{"formula": "PtS2", "case": "sheet", "xc": "revPBE", "calculated smallest valence-to-conduction band gap at the same k-point [eV]": 1.917}
{"formula": "CsRbPb2Cl6", "sg": "P4/mmm", "xc": "PBE+D3(BJ)", "electron band mass [m_e]": 0.26}